| Formula | Symmetry | Case | Method | Remark | Result | measured |
|---|---|---|---|---|---|---|
| Ni8Ge3Si | Pmm2 | +1.5% uniaxial strain along [010], other dimensions held | LDA | - | D(E) averaged from about 0.4 eV below to about 0.4 eV above EF 0.567 states/eV per atom | - |
| Mn3O8V | Pmmm | +1% isotropic strain within the (010) plane | LDA | - | D(E) averaged from about 0.4 eV below to about 0.4 eV above EF 0.355 states/eV per atom; spin polarisation in the vicinity of the Fermi level 6.71 %; maximum local spin moment 2.520 μB | - |
| Ca3FeN3 | P6_3/m | +1% isotropic strain within the (0001) plane | r2SCAN | - | D(E) averaged from about 0.4 eV below to about 0.4 eV above EF 0.221 states/eV per atom; maximum local spin moment 2.065 μB | - |
| KC8 | Fddd | - | r2SCAN | doubtful | D(E) averaged from about 0.4 eV below to about 0.4 eV above EF 0.181 states/eV per atom | - |
| MnFe2PtNi8 | P4mm | - | r2SCAN | - | D(E) averaged from about 0.4 eV below to about 0.4 eV above EF 0.560 states/eV per atom; spin polarisation in the vicinity of the Fermi level -46.60 %; maximum local spin moment 3.712 μB | - |
| TiTaNb5N7 | I4mm | - | PW91 | - | D(E) averaged from about 0.4 eV below to about 0.4 eV above EF 0.452 states/eV per atom | - |
| AgCoCuPd | P3m1 | under biaxial strain of +2.4% in the (0001) plane, other dimensions fixed | PBEsol | - | D(E) averaged from about 0.4 eV below to about 0.4 eV above EF 0.844 states/eV per atom; spin polarisation in the vicinity of the Fermi level -59.84 %; maximum local spin moment 1.855 μB; mean in-plane normal stress in the tension-positive convention 6.444 GPa | - |
| Sc2SeTe | P3m1 | - | optB88-vdW | - | D(E) averaged from about 0.4 eV below to about 0.4 eV above EF 0.603 states/eV per atom | - |
| TiHf2NbSe8 | Cmm2 | - | PBEsol | - | D(E) averaged from about 0.4 eV below to about 0.4 eV above EF 0.440 states/eV per atom | - |
| Hf4Zr2CN5 | Cm | - | PBEsol | - | D(E) averaged from about 0.4 eV below to about 0.4 eV above EF 0.273 states/eV per atom | - |
| MoS8Ta2W | P3m1 | -1% isotropic strain within the (0001) plane | r2SCAN | - | D(E) averaged from about 0.4 eV below to about 0.4 eV above EF 0.304 states/eV per atom | - |
| C4Ge2Pb3Sn3 | P3m1 | at 3 GPa | rev-vdW-DF2 | - | D(E) averaged from about 0.4 eV below to about 0.4 eV above EF 0.205 states/eV per atom | - |
| CoO2Zn | Cm | -2% isotropic strain within the (001) plane | PBEsol | doubtful | D(E) averaged from about 0.4 eV below to about 0.4 eV above EF 0.441 states/eV per atom | - |
| HfO8Ti2W | C222 | +3% isotropic strain within the (001) plane | revPBE | - | D(E) averaged from about 0.4 eV below to about 0.4 eV above EF 0.446 states/eV per atom; spin polarisation in the vicinity of the Fermi level 71.26 %; maximum local spin moment 0.711 μB | - |
| HfNb2O8Zr | C222 | - | SCAN | doubtful | D(E) averaged from about 0.4 eV below to about 0.4 eV above EF 0.497 states/eV per atom | - |
| MoReS2Se2 | Cm | uniaxially strained by -2.4% along [010], zero transverse strain | PBE+D3(BJ) | doubtful: the cells may differ in a second way, such as a distortion that only some of them made, so their differences needn't come from the stated change | D(E) averaged from about 0.4 eV below to about 0.4 eV above EF 0.397 states/eV per atom; E_strained − E_unstrained 7.494 meV atom⁻¹; uniaxial normal stress (compression negative) -4.553 GPa | - |
| CMoNbSi | P3m1 | P3m1-type order, 14% pairs of dissimilar atoms | LDA | - | D(E) averaged from about 0.4 eV below to about 0.4 eV above EF 0.616 states/eV per atom | - |
| HfTiV2O8 | P2 | - | PBE | - | D(E) averaged from about 0.4 eV below to about 0.4 eV above EF 0.384 states/eV per atom; spin polarisation in the vicinity of the Fermi level 97.38 %; maximum local spin moment 0.865 μB | - |
| Ge7Ta6W | C2/m | - | PBEsol | - | D(E) averaged from about 0.4 eV below to about 0.4 eV above EF 0.554 states/eV per atom | - |
| AgF6Li2 | P-42_1m | - | PBEsol | - | D(E) averaged from about 0.4 eV below to about 0.4 eV above EF 0.562 states/eV per atom; ΔE vs. P42/mnm order 121.9 meV atom⁻¹ | - |
| MoN2Ti | P-3m1 | - | PBEsol | - | D(E) averaged from about 0.4 eV below to about 0.4 eV above EF 0.515 states/eV per atom; spin polarisation in the vicinity of the Fermi level -1.18 %; maximum local spin moment 0.358 μB | - |
| Ba2Co3O8Zr2 | I4/mmm | - | PBE | - | D(E) averaged from about 0.4 eV below to about 0.4 eV above EF 0.509 states/eV per atom; spin polarisation in the vicinity of the Fermi level -43.72 % | - |
| Mo3NbSe2Te6 | Cm | - | rev-vdW-DF2 | doubtful | D(E) averaged from about 0.4 eV below to about 0.4 eV above EF 0.329 states/eV per atom | - |
| AlB3Sb4 | C2/m | - | LDA | - | D(E) averaged from about 0.4 eV below to about 0.4 eV above EF 0.238 states/eV per atom | - |
| GeMoSi | Pnma | +2.4% isotropic strain within the (001) plane | r2SCAN | - | D(E) averaged from about 0.4 eV below to about 0.4 eV above EF 0.098 states/eV per atom | - |
| HfS8Ta2Zr | P2/m | -3% [010] uniaxial strain | r²SCAN+rVV10 | - | D(E) averaged from about 0.4 eV below to about 0.4 eV above EF 0.312 states/eV per atom | - |
| ZnC2S4 | P21/c | -1% uniaxial strain along [001] | rev-vdW-DF2 | - | D(E) averaged from about 0.4 eV below to about 0.4 eV above EF 0.270 states/eV per atom; E_strained − E_unstrained 0.229 meV atom⁻¹; uniaxial normal stress (compression negative) -0.263 GPa | - |
| MnTe | Cmcm | +1.5% isotropic strain within the (001) plane | PBEsol | - | D(E) averaged from about 0.4 eV below to about 0.4 eV above EF 0.626 states/eV per atom; maximum local spin moment 3.685 μB; E_strained − E_unstrained 2.319 meV atom⁻¹; mean in-plane normal stress in the tension-positive convention 1.268 GPa | unstrained MnTe (NiAs type, P63/mmc): ordered moment 5 μB (for Mn) |
| Pt3S6Se2Ti | P3m1 | under biaxial strain of +2.4% in the (0001) plane, other dimensions fixed | vdW-DF | doubtful | D(E) averaged from about 0.4 eV below to about 0.4 eV above EF 0.225 states/eV per atom | - |
| O6RuSr2Ti | P4/mbm | under biaxial strain of +2% in the (001) plane, other dimensions fixed | WC | - | D(E) averaged from about 0.4 eV below to about 0.4 eV above EF 0.298 states/eV per atom; spin polarisation in the vicinity of the Fermi level -27.55 %; maximum local spin moment 1.161 μB | - |
| AuCu5Sn6 | P-3m1 | at 2 GPa | optB88-vdW | - | D(E) averaged from about 0.4 eV below to about 0.4 eV above EF 0.322 states/eV per atom | - |
| IrIn6Si2O8 | Fm-3m | - | revTPSS | doubtful | D(E) averaged from about 0.4 eV below to about 0.4 eV above EF 0.143 states/eV per atom | - |